DFT results

Q: What does vdW-DF-C09 give for Mg4Co (I4/m, tetragonal)?
A: The D(E) averaged from about 0.4 eV below to about 0.4 eV above E_F is 0.565 states/eV per atom.

Q: What does DFT-r2SCAN give for AgCu2SbSe4 (I-42m, tetragonal)?
A: The D(E) averaged from about 0.4 eV below to about 0.4 eV above E_F is 0.233 states/eV per atom.

Task: estimate the OFR2 result for Rh2AlGaGe (Cm, monoclinic).
Answer: D(E) averaged from about 0.4 eV below to about 0.4 eV above E_F 0.446 states/eV per atom

Task: estimate the DFT-PBEsol result for Sb substituting for Cd in Na6CdGe2 (C2/m) (1 in 4).
Answer: D(E) averaged from about 0.4 eV below to about 0.4 eV above E_F 0.291 states/eV per atom